Computed values

DyNb₂Al₄ [I4/mmm] was studied in MACE-MPA-0 (machine-learned potential), where its lowest optical phonon at the zone centre (negative if imaginary) equals 84.14 cm⁻¹.
ZrRhPdPt [Pmmm] was studied in PBEsol, where its lowest optical phonon at the zone centre (negative if imaginary) equals 132.6 cm⁻¹.
Au4Cu3 [I4/mmm] was studied in PBEsol, where its lowest optical phonon at the zone centre (negative if imaginary) equals 51.18 cm⁻¹.
Within GFN1-xTB (tight binding), NiSi₂ [Fm3̄m] (+1.5% biaxial strain in the (001) plane) is found to have a lowest optical phonon at the zone centre (negative if imaginary) of 163.2 cm⁻¹.
Within r2SCAN, Rb₃NbO₈ [I4̄2m] (on the lattice of K3NbO8) is found to have a lowest optical phonon at the zone centre (negative if imaginary) of 55.49 cm⁻¹, a mean electronic relative permittivity of 2.851, a long-wavelength refractive index (mean over directions) of 1.688 and a birefringence (extraordinary less ordinary index) of 0.010.
Within PBEsol, V2Mn3Au [P63/mmc] is found to have a lowest optical phonon at the zone centre (negative if imaginary) of 61.64 cm⁻¹.
Within rVV10, C9H7As3 [P-1] (at 4 GPa) is found to have a lowest optical phonon at the zone centre (negative if imaginary) of 37.63 cm⁻¹.
Tl₂MgBr₂Cl₂ [I4/mmm] was studied in PET-MAD-S 1.6 (machine-learned potential), where its lowest optical phonon at the zone centre (negative if imaginary) equals 24.58 cm⁻¹.
Within SevenNet-0 (machine-learned potential), Ba2HfMoO6 [Fm-3m] is found to have a lowest optical phonon at the zone centre (negative if imaginary) of 86.86 cm⁻¹.
Within MACE-MPA-0 (machine-learned potential), Nb₅Rh [C2/m] is found to have a lowest optical phonon at the zone centre (negative if imaginary) of 114.9 cm⁻¹.
Ba2Pd6GeAs [R-3m] was studied in PET-OMat-S (machine-learned potential), where its lowest optical phonon at the zone centre (negative if imaginary) equals 48.90 cm⁻¹.
Sn₂GeSiN₄ [I4̄2m] was studied in PET-OMat-S (machine-learned potential), where its lowest optical phonon at the zone centre (negative if imaginary) equals -68.56 cm⁻¹.